Simulation summary

| Crystal | Case | Theory | Remark | Base-10 logarithm of the reaction rate in s⁻¹ per unoccupied site, starting from the gaseous reactant at 1 Torr and 25 °C | Base-10 logarithm of the reaction rate in s⁻¹ per unoccupied site, starting from the gaseous reactant at 1 Torr and 250 °C | Base-10 logarithm of the reaction rate in s⁻¹ per unoccupied site, starting from the gaseous reactant at 1 Torr and 600 °C | log10 of the elementary-step rate constant in s⁻¹ from the adsorbed state at T = 25 °C | log10 of the elementary-step rate constant in s⁻¹ from the adsorbed state at T = 250 °C | log10 of the elementary-step rate constant in s⁻¹ from the adsorbed state at T = 600 °C |
|---|---|---|---|---|---|---|---|---|---|
| amorphous SiO2 with 4.1 OH per nm² | etch step (*O)2SiF2 + Cl2(g) → (*O)SiClF2 + *OCl (Cl2 breaking the Si-O back bond; once the site has reacted with 1 HF), at the Si that starts bonded to F at 1.57, F at 1.58, O at 1.60 and O at 1.61 Å, whose 1.60 Å bond breaks, 1.45 nm² cell | transition-state theory on HSE06-D3(BJ)//r2SCAN+rVV10 with a CCSD(T) cluster correction | r2SCAN+rVV10 missed its lab check on barriers; a higher saddle may lie on the way; a lower path may exist; a spin crossing wasn't calculated; one patch of a glass that a learned potential made; one site of one small amorphous model; the surface is metastable, as it has a lower form | -50.9 | -28.1 | -15.8 | -48.1 | -22.3 | -8.5 |